Computed values

Formula; Symmetry; Method; Result
Ag2NpSe3; P31m; r2SCAN+rVV10; sizes of spin moments (with spin-orbit coupling, Np) 2.91 μB
cubic Mg2NiPd; Fm-3m, No. 225; DFT (r2SCAN); "absorption of a small sphere in water (400 to 700 nm) 23 μm²/μm³; absorption of a small sphere in water (700 to 1350 nm) 5.1 μm²/μm³"
cubic Ca12PdZn6; Im-3, No. 204; DFT (r2SCAN); "colour CIELAB (L*) 86; colour CIELAB (a*) 2; colour CIELAB (b*) 4; colour CIELAB (C*) 4"
trigonal Fr3LaSb2O6; P-3m1, No. 164; DFT (r2SCAN); distance to the next valence band 0.20 eV
Sr3Ni2Zn4; C2/m; DFT (r2SCAN); "electrons per atom (filled shells, Ni 3d) 9.2; band centre from the Fermi level (filled shells, Ni 3d) -1.40 eV; electrons per atom (filled shells, Zn 3d) 10; band centre from the Fermi level (filled shells, Zn 3d) -7.33 eV"
trigonal RbLiSeCl6; P312, No. 149; r2SCAN+rVV10 shifted to the HSE06 gap; "refractive index at long wavelengths 1.99; electronic permittivity 3.96; refractive index at 589 nm 2.10; birefringence at long wavelengths 0.024; birefringence at 589 nm 0.037; Abbe number 11"
triclinic Rb3InP2; P-1, No. 2; r2SCAN+rVV10; "electrons per atom (filled shells, Rb 4p) 6.0; band centre from the valence band top (filled shells, Rb 4p) -12.11 eV; electrons per atom (filled shells, In 5s) 1.1; band centre from the valence band top (filled shells, In 5s) -5.71 eV; electrons per atom (filled shells, In 5p) 1.9; electrons per atom (filled shells, P 3p) 4.3"
NiAs-type NiBi; -; DFT (r2SCAN); "nearest neighbours (Ni–Ni) 2.62 Å; nearest neighbours (Ni–Bi) 2.71 Å"
monoclinic TiTa2W2Mo4; C2/m, No. 12; DFT (r2SCAN); "quadrupole coupling size (Ta) 270 MHz; highest NQR line (Ta) 56.1 MHz; field gradient Vzz (W) -1.70 ×10²¹ V/m²; field gradient's asymmetry (W) 0.42"
Li2Mg2Rh2InGa; P-4m2; DFT (r2SCAN); "interband ε2 (3 eV) 6.4; interband ε2 (5 eV) 4.0"
tetragonal Li2BaSe2; I4/mmm, No. 139; DFT (r2SCAN); electron mass (in the ab plane) 0.39 m_e
monoclinic Zn3PBr2Cl; Pm, No. 6; r2SCAN+rVV10 shifted to the HSE06 gap; "refractive index at 589 nm (at 17° from a) 2.17; refractive index at 589 nm (at 16° from c) 2.19; refractive index at 589 nm (along b) 2.22"